crystal  symmetry  functional  lattice vibrational free energy at 50 K [meV per atom]  lattice vibrational free energy at 100 K [meV per atom]  lattice vibrational free energy at 200 K [meV per atom]  lattice vibrational free energy at 298 K [meV per atom]  lattice vibrational free energy at 600 K [meV per atom]  lattice vibrational free energy at 1000 K [meV per atom]
MnPdGe  P-62m, hexagonal  r²SCAN  26  22  -1  -34  -179  -432
CuSe6F2  P-1, triclinic  r2SCAN+rVV10  29  23  -1  -36  -186  -444